Computed values

| compound | system | theory | remark | ΔE_b for hole capture, q = +1 (classical, from potential energy curves along the configuration coordinate) [eV] |
|---|---|---|---|---|
| β-Ga2O3 | C dopant on an O site complexed with a vacancy on the O sublattice, on the O site with 4 Ga neighbours at a mean 2.01 Å and the O site with 3 Ga neighbours at a mean 1.87 Å, net spin 0 μB at charge +2 and 1 μB at charge +1, in a metastable form at charge +1 | HSE06 | one charge is never the lowest (negative U); one vibration describes it poorly; the host also self-traps holes; such barriers missed their lab check, and real ones can be far lower | 0.50 |